DFT results

clean TiN (100) facet, reaction TiI4 → TiI3* + I*, 1.16 nm² surface unit cell, gas-phase pressure of 10 Pa | transition-state theory on rev-vdW-DF2//r2SCAN+rVV10 (remark: this method missed its lab check on sticking probabilities; the product can fall back, so it assumes a further step that takes 1 s) | log₁₀ of the net reaction rate per surface site (s⁻¹) at 150 °C, side reactions ignored -7.6 | log₁₀ of the net reaction rate per surface site (s⁻¹) at 250 °C, side reactions ignored -6.0 | log₁₀ of the net reaction rate per surface site (s⁻¹) at 350 °C, side reactions ignored -4.9 | log₁₀ of the net reaction rate per surface site (s⁻¹) at 450 °C, side reactions ignored -4.1
amorphous Al2O3 with 7.2×10¹⁴ OH/cm², reaction C4H7O2* + H* → C3H8 + CO2* at a full inhibitor layer of butanoic acid (bound by nPrCOOH + OH* → C4H7O2* + H2O; 4.5 per nm²), 1.11 nm² supercell | transition-state theory on ωB97M-V//r2SCAN+rVV10 (remark: r2SCAN+rVV10 missed its lab check on layers' densities and losses; a product that is written as adsorbed lies loose; one patch of a glass that a learned potential made; other bonds change too; the loss may only thin the layer; the slab has a lower form; with estimated vibrations) | log₁₀ of the net reaction rate per surface site (s⁻¹) at 150 °C, side reactions ignored -20.0 | log₁₀ of the net reaction rate per surface site (s⁻¹) at 250 °C, side reactions ignored -13.6 | log₁₀ of the net reaction rate per surface site (s⁻¹) at 350 °C, side reactions ignored -9.3 | log₁₀ of the net reaction rate per surface site (s⁻¹) at 450 °C, side reactions ignored -6.2
bare Cu(111), reaction SiH3(NSi2H6) → SiH2(NSi2H6)* + H*, 0.88 nm² cell, gas at 10 Pa | transition-state theory on r2SCAN+rVV10 (remark: this method missed its lab check on sticking probabilities; assumes that the H is carried off) | log₁₀ of the net reaction rate per surface site (s⁻¹) at 150 °C, side reactions ignored 4.4 | log₁₀ of the net reaction rate per surface site (s⁻¹) at 250 °C, side reactions ignored 4.3 | log₁₀ of the net reaction rate per surface site (s⁻¹) at 350 °C, side reactions ignored 4.3 | log₁₀ of the net reaction rate per surface site (s⁻¹) at 450 °C, side reactions ignored 4.3
clean Ru(0001) surface, reaction [C6H13S]* + Ru(EtCp)2 → EtCp* + [C6H13S]Ru(EtCp) (Ru(EtCp)2 = bis(ethylcyclopentadienyl)ruthenium) at a full inhibitor layer of hexanethiol (bound by HexSH → C6H13S* + ½ H2; 5.7 per nm²), less one molecule per cell,, 1.57 nm² surface unit cell, gas-phase pressure of 10 Pa | transition-state theory on rev-vdW-DF2//r2SCAN+rVV10 (remark: not checked against measurements; an inhibitor lifts off the surface, over an unknown barrier; from a constrained structure, not a true saddle; includes a rearrangement of the surface; the final products' energy is unknown; the top may be a constrained point on the way into the layer; with estimated vibrations) | log₁₀ of the net reaction rate per surface site (s⁻¹) at 150 °C, side reactions ignored -38.2 | log₁₀ of the net reaction rate per surface site (s⁻¹) at 250 °C, side reactions ignored -31.2 | log₁₀ of the net reaction rate per surface site (s⁻¹) at 350 °C, side reactions ignored -26.4
Cu2O(100) with 5.6 bridging OH per nm² (a model of copper's native oxide), reaction HfCl4 → HfCl3* + Cl* at a full inhibitor layer of ethanol (bound by EtOH + OH* → C2H5O* + H2O; 5.6 per nm²), less one molecule per cell,, 1.43 nm² cell, gas at 10 Pa | transition-state theory on r2SCAN+rVV10 (remark: not checked against measurements; a higher saddle may lie on the way; a product has no bond to the surface, and might desorb; the product can fall back, so it assumes a further step that takes 1 s; with estimated vibrations) | log₁₀ of the net reaction rate per surface site (s⁻¹) at 150 °C, side reactions ignored 4.1 | log₁₀ of the net reaction rate per surface site (s⁻¹) at 250 °C, side reactions ignored 2.4 | log₁₀ of the net reaction rate per surface site (s⁻¹) at 350 °C, side reactions ignored 0.0
NH2/NH-terminated amorphous Si3N4 (4.3 NH2/nm², 4.3 NH/nm²), reaction N-H* + HfCl4 → N-HfCl3* + HCl at a full inhibitor layer of dichlorodimethylsilane (bound by SiMe2Cl2 + H* → SiC2H6Cl* + HCl; 2.6 per nm²), less one molecule per cell,, 1.16 nm² surface unit cell, gas-phase pressure of 10 Pa | transition-state theory on optB88-vdW//r2SCAN+rVV10 (remark: not checked against measurements; from a constrained structure, not a true saddle; its edge-sharing tetrahedra may be unusually reactive; one patch of a glass that a learned potential made; the products lie above the transition state; the slab has a lower form; with estimated vibrations) | log₁₀ of the net reaction rate per surface site (s⁻¹) at 150 °C, side reactions ignored -1.8 | log₁₀ of the net reaction rate per surface site (s⁻¹) at 250 °C, side reactions ignored 1.6 | log₁₀ of the net reaction rate per surface site (s⁻¹) at 350 °C, side reactions ignored 2.3
bare W(110), reaction [C2H3O2]* + AlMe3 → Me* + [C2H3O2]AlMe2* (AlMe3 = trimethylaluminium) at a full inhibitor layer of acetic acid (bound by AcOH → C2H3O2* + ½ H2; 7.4 per nm²), less one molecule per cell,, 1.48 nm² cell, gas at 10 Pa | transition-state theory on rev-vdW-DF2//r2SCAN+rVV10 (remark: not checked against measurements; from a constrained structure, not a true saddle; the final products' energy is unknown; with estimated vibrations) | log₁₀ of the net reaction rate per surface site (s⁻¹) at 150 °C, side reactions ignored -32.0 | log₁₀ of the net reaction rate per surface site (s⁻¹) at 250 °C, side reactions ignored -26.3 | log₁₀ of the net reaction rate per surface site (s⁻¹) at 350 °C, side reactions ignored -22.3
amorphous MoO3 with 4.1 OH per nm² (a model of molybdenum's native oxide), reaction Si(nPr)(OMe)3 → Si(nPr)(OMe)2* + OMe* (Si(nPr)(OMe)3 = trimethoxy(propyl)silane), 1.46 nm² cell, gas at 10 Pa | transition-state theory on rev-vdW-DF2//r2SCAN+rVV10 (remark: this method missed its lab check on sticking probabilities; from a constrained structure, not a true saddle; one patch of a glass that a learned potential made; the product can fall back, so it assumes a further step that takes 1 s; with estimated vibrations) | log₁₀ of the net reaction rate per surface site (s⁻¹) at 150 °C, side reactions ignored -2.4 | log₁₀ of the net reaction rate per surface site (s⁻¹) at 250 °C, side reactions ignored -5.0 | log₁₀ of the net reaction rate per surface site (s⁻¹) at 350 °C, side reactions ignored -6.8 | log₁₀ of the net reaction rate per surface site (s⁻¹) at 450 °C, side reactions ignored -8.1
methylated a-SiO2 representing SiOCH, with surface densities of 2.8 nm⁻² for Si-CH3 and 1.4 nm⁻² for OH, reaction O-H* + MoCp2H2 → O-MoH2(C5H5)* + CpH (MoCp2H2 = bis(cyclopentadienyl)dihydridomolybdenum), 1.45 nm² surface unit cell, gas-phase pressure of 10 Pa | transition-state theory on ωB97M-V//r2SCAN+rVV10 (remark: r2SCAN+rVV10 missed its lab check on sticking probabilities; one patch of a glass that a learned potential made; the slab may have a lower form) | log₁₀ of the net reaction rate per surface site (s⁻¹) at 150 °C, side reactions ignored -15.8 | log₁₀ of the net reaction rate per surface site (s⁻¹) at 250 °C, side reactions ignored -13.1 | log₁₀ of the net reaction rate per surface site (s⁻¹) at 350 °C, side reactions ignored -11.3 | log₁₀ of the net reaction rate per surface site (s⁻¹) at 450 °C, side reactions ignored -9.9
AlN(0001) with 0.75 ML NH2 + 0.25 ML NH3 on the surface Al atoms, reaction Ru(chd)(CO)3 → Ru(chd)(CO)2* + CO (Ru(chd)(CO)3 = tricarbonyl(1,3-cyclohexadiene)ruthenium), 1.00 nm² surface unit cell, gas-phase pressure of 10 Pa | transition-state theory on optB88-vdW//r2SCAN+rVV10 (remark: r2SCAN+rVV10 missed its lab check on sticking probabilities; the polar slab has an unscreened field) | log₁₀ of the net reaction rate per surface site (s⁻¹) at 150 °C, side reactions ignored -16.2 | log₁₀ of the net reaction rate per surface site (s⁻¹) at 250 °C, side reactions ignored -13.1 | log₁₀ of the net reaction rate per surface site (s⁻¹) at 350 °C, side reactions ignored -11.0 | log₁₀ of the net reaction rate per surface site (s⁻¹) at 450 °C, side reactions ignored -9.5
amorphous WO3 slab with a surface OH density of 4.1 per nm², modeling the native oxide on tungsten, reaction O-H* + RuCpEt(CO)2 → O-Ru(C5H5)(CO)2* + C2H6 (RuCpEt(CO)2 = dicarbonyl(cyclopentadienyl)(ethyl)ruthenium), 1.46 nm² surface unit cell, gas-phase pressure of 10 Pa | transition-state theory on r2SCAN+rVV10 (remark: this method missed its lab check on sticking probabilities; a lower path may exist; one patch of a glass that a learned potential made) | log₁₀ of the net reaction rate per surface site (s⁻¹) at 150 °C, side reactions ignored 0.0 | log₁₀ of the net reaction rate per surface site (s⁻¹) at 250 °C, side reactions ignored -0.2 | log₁₀ of the net reaction rate per surface site (s⁻¹) at 350 °C, side reactions ignored -0.3 | log₁₀ of the net reaction rate per surface site (s⁻¹) at 450 °C, side reactions ignored -0.4
clean Co(0001) surface, reaction [C2H5O]* + MoO2Cl2 → Cl* + [C2H5O]MoO2Cl* at a full inhibitor layer of ethanol (bound by EtOH → C2H5O* + ½ H2; 5.4 per nm²), less one molecule per cell,, 1.47 nm² surface unit cell, gas-phase pressure of 10 Pa | transition-state theory on rev-vdW-DF2//r2SCAN+rVV10 (remark: not checked against measurements; a lower path may exist; from a constrained structure, not a true saddle; the reference layer relaxed to a lower form; the top may be a constrained point on the way into the layer; with estimated vibrations) | log₁₀ of the net reaction rate per surface site (s⁻¹) at 250 °C, side reactions ignored -3.9 | log₁₀ of the net reaction rate per surface site (s⁻¹) at 400 °C, side reactions ignored -0.2 | log₁₀ of the net reaction rate per surface site (s⁻¹) at 550 °C, side reactions ignored 0.2